DFT (LDA) run on tetragonal SrCa6Ge (P4/mmm, no. 123) finished: volume = 32.7 Å³ per atom
DFT-PBE run on monoclinic In6PAs2Sb3 (Cm, no. 8), -0.5% isotropic strain within the (100) plane finished: volume = 26.5 Å³ per atom
DFT-r2SCAN run on orthorhombic PbSrHf2O6 (Pmm2, no. 25) finished: volume = 14.2 Å³ per atom
SevenNet-l3i5 (machine-learned potential) run on monoclinic Sc2InN3 (C2/m, no. 12), C2/m site ordering, fraction of unlike pairs = 44% finished: volume = 12.1 Å³ per atom
DFT-PBEsol run on orthorhombic SnWO5 (Pmc2_1, no. 26), +2% isotropic strain within the (100) plane finished: volume = 17.2 Å³ per atom
DFT-PBEsol run on cubic RbGaO2 (Fd-3m, no. 227), +2% isotropic strain within the (001) plane finished: volume = 18.4 Å³ per atom
PBE+U run on CoTlCrO4 (Imma) finished: volume = 12.4 Å³ per atom
DFT-PBE run on hexagonal ordered Mg0.75Zn0.25O (P-6m2, no. 187) finished: volume = 11.5 Å³ per atom